First-principles data

| Formula | Symmetry | Case | Theory | Computed VBM–CBM gap [eV] | experiment |
|---|---|---|---|---|---|
| ordered K0.75Li0.25F | Pm-3m | - | HSE06@PBE | 7.89 | - |
| defect chalcopyrite zinc thiogallate | - | - | HSE06@PBE | 3.52 | - |
| GaBP2 | P-4m2 | constrained to the GaBAs2 lattice | DFT-PBEsol | 0.58 | - |
| In | I4/mmm | at 1 GPa | WC | 0.00 | In (I4/mmm) at ambient pressure: band gap 0 eV (a metal, no gap) |
| rock salt potassium hydride | - | - | r2SCAN+D3(BJ) | 3.89 | - |
| Ti2AlC MAX phase | P63/mmc | ε_biax = +1.5% in the (0001) plane | DFT (LDA) | 0.00 | unstrained Ti2AlC (MAX phase, P63/mmc): band gap 0 eV (a metal, no gap) |
| B3 zinc(II) oxide | - | ε_biax = +1.5% in the (001) plane | DFT-HSE06 | 2.32 | unstrained ZnO (zinc blende, F-43m): band gap 3.27 eV |
| ordered Mg0.5Zn0.5Te | P-4m2 | ε_biax = +0.5% in the (001) plane | MS2 | 1.96 | - |